First-principles data

At the r²SCAN+rVV10 level, the band of the O-H stretch of hydrogen-bonded OH bonded to Si (the higher in wavenumber of 2 such; one mode per cell) at the reacting site after the step Hf-O-H* + GaMe3 → Hf-O-GaMe2* + CH4 (earlier: HfCl4 binds at O-H and loses Cl as HCl, then H2O replaces the grafted group's Cl with OH, releasing HCl (three times)) on α-cristobalite SiO2(101) with 4.9 single silanols per nm² (1.6 nm² cell) (remark: such values missed their lab check in r2SCAN+rVV10; the product may have lower forms; rough for a hydrogen-bonded group) shows an anharmonic vibrational frequency in the Morse approximation of 3193 cm⁻¹.